Computed values

free pair of neutral niobium and iodine atoms, vs. E<sub>cm</sub>, classical scattering on the repulsive part of V(r), lowest state found by scalar-relativistic r2SCAN (remark: not checked against measurements) → momentum-transfer cross section at 100 eV 5.73 Å², momentum-transfer cross section at 300 eV 3.56 Å², momentum-transfer cross section at 1000 eV 1.92 Å², momentum-transfer cross section at 3000 eV 1.03 Å²
single Si adatom on the Ta(110) surface by RPBE (remark: the same calculation in r2SCAN+rVV10 missed its lab check on barriers) → activation energy for adatom hopping along the easiest direction 0.751 eV
the reaction HCOOH* → COOH* + H* on Mo(110) precovered with 6.2 O per nm², 1.12 nm² cell by rev-vdW-DF2 (remark: not checked against measurements; the layer rearranges into a higher form than its reference, and a lower one may exist) → surface reaction energy ΔE, each adsorbate in its own cell -0.48 eV
α-Al<sub>2</sub>O<sub>3</sub> (R-3c), Ge<sub>Al</sub>-V<sub>O</sub> pair, lowest-energy configuration for each charge state by HSE (remark: not checked against measurements) → min eig(P<sub>ij</sub>), elastic dipole tensor, q = -1, E<sub>F</sub> − E<sub>VBM</sub> = 0 (positive for expansion) 6.5 eV, intermediate principal value of the force dipole tensor (elastic dipole, positive for dilation of the crystal) in the -1 charge state, E<sub>F</sub> at the valence band top 19.0 eV, P<sub>1</sub> in the -1 charge state for E<sub>F</sub> = E<sub>v</sub> (elastic dipole principal values ordered P<sub>1</sub> ≥ P<sub>2</sub> ≥ P<sub>3</sub>, positive for dilatation of the crystal) 20.2 eV
an isolated pair of neutral Li and Hg atoms, lowest electronic state found, the interaction energy over the bare nuclei's repulsion by scalar-relativistic r2SCAN (remark: not checked against measurements) → interatomic screening function at 1.5 Å separation 0.00262, interatomic screening function at 1.6 Å separation 0.00197, interatomic screening function at 1.8 Å separation 0.00110, interatomic screening function at 2 Å separation 0.000522, interatomic screening function at 2.2 Å separation 0.000176, interatomic screening function at 2.4 Å separation -2.25e-05
Co1 Si2 (Fm-3m), point defect Mo<sub>i</sub> by r2SCAN + defect scattering theory (remark: not checked against measurements) → residual resistivity per atomic percent in the dilute limit 15.0 μΩ cm per at.%
gaseous GeMe(NH2)2, name: diamido(methyl)germanium by PBE0-D3(BJ)//ωB97X-D3(BJ) (remark: not checked against measurements) → ionisation energy (vertical) 7.01 eV, adiabatic ionization energy 5.89 eV, vertical electron affinity EA_v 0.51 eV, electron affinity (adiabatic) 1.24 eV, anion vertical detachment energy 2.14 eV
reaction Hf(CH3)2(Cp)* → Hf(CH3)(Cp)* + CH3* on Si-terminated HfSi(210) (axes b < c < a) by optB88-vdW//rev-vdW-DF2 (remark: the same calculation in rev-vdW-DF2 missed its lab check) → activation energy from the adsorbed reactant 0.81 eV
regular network O atom close to the interface of amorphous Al<sub>2</sub>O<sub>3</sub> on amorphous In<sub>3</sub>GaZn<sub>2</sub>O<sub>8</sub>, 6.7 Å into the amorphous In3GaZn2O8 from interface 2, total charge +1, reaction: O-H → H on another O, sought towards the channel's middle by HISS (remark: one path at one site in one model; not checked against measurements) → forward reaction barrier 0.23 eV, activation energy of the reverse reaction 0.31 eV, energy difference between final and initial states, E<sub>f</sub> − E<sub>i</sub> -0.09 eV
reaction Si3H8* + I* → SiH3SiH2SiH2* + HI* on Si-terminated ZrSi2(021) (axes c < a < b) by harmonic transition-state theory on r2SCAN+rVV10//rev-vdW-DF2 (remark: the same calculation in rev-vdW-DF2 missed its lab check on barriers; the barrier may be too low, as DFT didn't follow the whole path) → log10 of the reverse reaction rate per site in s⁻¹ at unit coverages and 300 °C 4.4
In in place of one Si atom 0.6 Å below the Co/Si-terminated CoSi(100) surface, In relaxes off the site by BEEF-vdW on rescaled rev-vdW-DF2 geometries (remark: the same calculation in rev-vdW-DF2 missed its lab check on pure metals) → E<sub>seg</sub> (vs. equivalent site 4.4 Å deep, negative when this site is preferred) -1.55 eV
the gas-phase ion-pair formation e⁻ + GeFBr2 → GeFBr⁺ + Br⁻ + e⁻ by r2SCAN-D4//ωB97X-D3(BJ) (remark: not checked against measurements) → minimum energy thermochemically required for the reaction at 0 K 8.48 eV
zinc-blende Si<sub>0.5</sub>Ge<sub>0.5</sub>, point defect V<sub>Si</sub>, an ordered alloy, charge -2, spin 1, about C3v symmetry, nucleus: Si with 4 Ge at 2.40 to 2.41 Å, 6.22 Å from the atom with the most spin, mean of 6 alike by HSE (remark: the ground state is unsure) → Voronoi spin population of the atom 0.016 electrons, s contribution to the site's PAW-sphere spin magnetisation 0.001 electrons, spin-up minus spin-down p occupation in the atom's PAW sphere 0.006 electrons
α-cristobalite SiO2(101) with 4.9 single silanols per nm², reaction O-AlMeCl* + H2O → O-AlCl(OH)* + CH4 (co-reactant's ligand exchange; following O-H* + AlMe2Cl → O-AlMeCl* + CH4; the grafted Al is bonded to one O and one OH of the surface), 1.63 nm² cell by r2SCAN+rVV10 (remark: not checked against measurements) → adsorption energy before reaction (negative if bound) -1.13 eV, energy of reaction between isolated reactants and isolated products -1.49 eV, reaction energy for the lowest-energy site found, between separated reactants and separated products -1.67 eV, reaction energy excluding product desorption (separated reactants to adsorbed products) -1.65 eV, energy required to desorb the gaseous product 0.16 eV
reaction of adsorbed hfac with adsorbed HCOOH to give adsorbed Hhfac and adsorbed HCOO on Rh(111), Hhfac: hexafluoroacetylacetone (enol), hfac: hexafluoroacetylacetonate by harmonic transition-state theory on rev-vdW-DF2 (remark: this method missed its lab check on barriers; a lower minimum lies just before the saddle) → log10 k<sub>fwd</sub> (s⁻¹ per site, unit coverages) at 200 °C 13.0, log10 k<sub>fwd</sub> (s⁻¹ per site, unit coverages) at 300 °C 13.0, log10 k<sub>fwd</sub> (s⁻¹ per site, unit coverages) at 400 °C 12.9
the reaction Ru(C2H5)(CO)* → Ru(CO)* + C2H5* on Ru(10-11) by r2SCAN+rVV10//rev-vdW-DF2 (remark: the same calculation in rev-vdW-DF2 missed its lab check) → activation energy from the adsorbed reactant 0.21 eV
Si(001) surface covered with Si<sub>4</sub>O<sub>5</sub>N<sub>2</sub>, Si dangling bond (backed by three Si, a model of the Pb1 centre) with added O near the interface, at a depth of 1.1 Å in the Si from interface 2 by r²SCAN (remark: one site in one model; one charge is only metastable; a lower structure may be missing; the passivant also bonds to other atoms; a nearby site is lower; a lower state of another sort isn't counted; includes a wider rearrangement of the stack; the same calculation in HSE06 missed its lab check) → energy of the +1/0 charge transition level above the valence-band maximum of silicon -0.09 eV, energy of the +1/-1 charge transition level above the valence-band maximum of silicon -0.19 eV, energy of the 0/-1 charge transition level above the valence-band maximum of silicon -0.29 eV
Al1 Ru1 (Pm-3m), point defect V<sub>Al</sub> by RPBE (remark: the same calculation in r2SCAN missed its lab check on diffusion in compounds; its lowest form is Ru vacancy plus Ru on Al's site; uses lower magnetic states in which it wasn't relaxed) → effective E<sub>f</sub> of the defect in stoichiometric material at 300 °C 2.37 eV
gas-phase reaction Al(iPr-amd)(C2H5)2 → Al(CH3CH(CH3)NC(CH2)NCH(CH3)CH3)(C2H5) + C2H6, iPr-amd: N,N'-diisopropylacetamidinate by RPBE//PBE0-D3(BJ) (remark: the same calculation in ωB97M-V missed its lab check on main-group barriers) → ΔH‡_298 (single step) 243.6 kJ mol⁻¹
a-InGaZnO<sub>4</sub> (cooling rate 3 K/ps), O atom (neighbours Zn at 1.99 Å (which has 4 O), Zn at 2.00 Å (4 O), Ga at 2.06 Å (5 O), In at 2.25 Å (5 O); 2.3 Å from the defect) at an O vacancy (charge +2; the missing O was bonded to 1 In, 1 Ga and 2 Zn; nearest metals Zn at 1.8 Å, Zn at 1.8 Å, Ga at 2.7 Å, In at 3.0 Å and Zn at 3.0 Å) by r²SCAN (remark: such values missed their lab check; a learned potential made the glass; includes a lasting rearrangement of the glass; the sign means little, as η is near 1) → ¹⁷O QCC (C_Q) 2.83 MHz, electric field gradient asymmetry parameter 0.89
film of HfO<sub>2</sub> on SiO<sub>2</sub>-covered Si(001), Si atom (bonded to 1 F at 1.60 Å, 1 O at 1.65 Å and 2 Si at 2.30 to 2.32 Å; bonded to the added F; 0.7 Å into the Si from the Si/SiO2 interface at the channel's upper face) at a Si dangling bond (backed by two Si and one O) with added F (charge 0; 0.2 Å into the Si from the Si/SiO2 interface at the channel's upper face) in a stack by HSE06 ΔSCF (remark: atoms' shifts narrowly missed their lab check; one small model of the interface; the frozen core made Si's shifts 12% too large in test molecules) → Si 2p core-level shift relative to the same atom in the defect-free structure 0.94 eV
β-Si<sub>3</sub>N<sub>4</sub>, Ge<sub>Si</sub>-V<sub>N</sub> pair, N site in a shell of 3 Si, mean radius 1.74 Å, charge states -1 and -2 with net moments of 0 μB and 1 μB respectively, the -1 state being metastable by HISS (remark: such barriers missed their lab check, and real ones can be far lower) → electron capture barrier from Marcus theory (initial charge state -1) 0.01 eV
the gas-phase dissociative ionization e⁻ + RhCl2 → RhCl⁺ + Cl + 2 e⁻ by B2GP-PLYP-D3(BJ)//ωB97X-D3(BJ) (remark: not checked against measurements) → minimum energy thermochemically required for the reaction at 0 K 12.03 eV
amorphous indium gallium oxide with an atomic In:Ga ratio of 1:1, In atom (bonded to 6 O at 2.07 to 2.51 Å), no defects, quench #2 by HSE06 on r2SCAN geometries (remark: such values missed their lab check, which had only other elements; a learned potential made the glass) → nuclear quadrupole interaction constant C_Q(¹¹⁵In) 276 MHz